Calculated properties

With r2SCAN+rVV10, we obtain for MgBe4TeSe4 [I-4] a density of 4.25 g/cm³, an energy above competing phases of 48 meV/atom and a cohesive energy of 3.98 eV/atom.